First-principles data

Within r2SCAN+rVV10, P(S) (next to 3 Pt) in Sn2PtS2Se4 (P3m1) (substituted fraction x = 1/8) is found to have a ΔE_sub of 0.83 eV.
Within WC, Pb substituting for In (site 2 of 5) in In5AlAs4Sb2 (P3m1) (1 in 15) (remark: doubtful: it includes the strain energy of another functional's geometry) is found to have a ΔE_sub of 1.05 eV.
In substituting for Al in Zn3Al (I4/mmm) (1 in 8) was studied in r2SCAN+D3(BJ), where its ΔE_sub equals 0.38 eV.
Within DFT-r2SCAN, Sb(P) in Ni5InP (P4/mmm) (substituted fraction x = 1/4) is found to have a ΔE_sub of 2.47 eV.
Within DFT-r2SCAN, Sb substituting for Ge (site 1 of 3) in SiGe (P3m1) (1 in 12) is found to have a ΔE_sub of 1.16 eV.
Sn(Sb) in LiTl2SbCl6 (C2/m) (substituted fraction x = 1/4) was studied in MACE-MPA-0 (machine-learned potential), where its ΔE_sub equals -0.21 eV.
Within r2SCAN+SOC, Bi(Sn) (next to 2 Ge and 2 Sn) in Si2GeSn (Pmm2) (substituted fraction x = 1/8) (remark: doubtful: it includes the strain energy of another functional's geometry) is found to have a ΔE_sub of 0.99 eV.
Within PET-OMAD-S (machine-learned potential), Hf(Zr) in ZrAu2Al (Fm-3m) (substituted fraction x = 1/8) is found to have a ΔE_sub of 0.15 eV.